Computed values

Within r2SCAN meta-GGA, Ta2MnFeIr2Zn2 [P-4m2] is found to have an interband ε_2 at 3 eV of 19 and an interband ε_2 at 5 eV of 12.